First-principles data

At the r²SCAN level, the (0001) surface of CuSe (space group P63mc) (slab: large) shows an E_ads of COOH (r2SCAN) of -0.94 eV, an E_ads of HCOO (r2SCAN) of -0.11 eV and a r2SCAN adsorption energy difference (COOH minus HCOO) of -0.83 eV.
At the r²SCAN level, a (100) slab of CoSeS (space group P2_13) (slab: large) shows an E_ads of COOH (r2SCAN) of -0.59 eV, an E_ads of HCOO (r2SCAN) of -0.90 eV and a r2SCAN adsorption energy difference (COOH minus HCOO) of 0.31 eV.